Computed values

Compound & Symmetry & Case & Functional & Remark & Isotropic component of the germanium-73 hyperfine tensor [MHz] & ⁷³Ge anisotropic hf coupling A$_{aniso}$ (A∥ = A$_{iso}$ + 2A_aniso) [MHz] \\
\hline
zinc-blende SiGe & F-43m & vacancy of Ge, an ordered alloy, charge -1, spin 1/2, about Cs symmetry, nucleus: Ge with 4 Si at 2.40 to 2.46 Å, 2.46 Å from the atom with the most spin & HSE06 hybrid DFT & a lower, rearranged state exists; the state is in doubt; the ground state is unsure; the isotropic part lacks core polarization & -20.3 & -2.78 \\